First-principles data

crystal	symmetry	system	theory	remark	result
Mg3 Se1 Te2	Cc	(2 2 -1) surface plane	r2SCAN	-	surface formation energy 0.5 J/m^2
N2 W1 Y1	P6$_3$/mmc	(0001) surface plane	r2SCAN	-	surface formation energy 1.2 J/m^2
Ba2Fe2OS2F2	I4/mmm	carriers: holes	HSE06	or more, without spin-orbit coupling	HSE06 hole effective mass along the heaviest direction 50 mₑ
B1 Hf4 N3	Pm-3m	-	PBEsol	-	modulus of rigidity 175 GPa; tensile modulus 427 GPa